Simulation summary

## HfTa2NbC4 (Cmmm), under uniaxial strain of +3% in the [100] direction
DFT (PBEsol) results
electronic DOS in a window of about ±0.2 eV centered on the Fermi energy: 0.305 states/eV per atom

## CoFe (I41/amd)
r2SCAN meta-GGA results
electronic DOS in a window of about ±0.2 eV centered on the Fermi energy: 0.915 states/eV per atom
mean Fermi speed: 3.069 10⁵ m/s
spin polarization P close to the Fermi level: -72.81 %
maximum spin magnetic moment on a single atom: 2.763 μB
experiment: Fe0.5Co0.5 (B2, Pm-3m): ordered moment 3 μB (for Fe, ordered alloy, approximate value, polarised neutron diffraction)

## FeCoPtRh (Pmmm)
DFT-LDA results
electronic DOS in a window of about ±0.2 eV centered on the Fermi energy: 1.175 states/eV per atom
mean Fermi speed: 3.025 10⁵ m/s
spin polarization P close to the Fermi level: 12.90 %
maximum spin magnetic moment on a single atom: 2.719 μB

## SnReS4, free-standing 2D crystal
rSCAN results
electronic DOS in a window of about ±0.2 eV centered on the Fermi energy: 0.142 states/eV per atom

## fcc Nb
rSCAN results
electronic DOS in a window of about ±0.2 eV centered on the Fermi energy: 1.385 states/eV per atom

## HfTeSe (P3m1), lattice fixed to that of PdTeSe
optB88-vdW results
electronic DOS in a window of about ±0.2 eV centered on the Fermi energy: 0.156 states/eV per atom
mean Fermi speed: 4.614 10⁵ m/s

## PtCoSi (P63/mmc)
DFT (PBEsol) results
electronic DOS in a window of about ±0.2 eV centered on the Fermi energy: 0.565 states/eV per atom

## Pt2Si (P63/mmc)
PW91 results
electronic DOS in a window of about ±0.2 eV centered on the Fermi energy: 0.407 states/eV per atom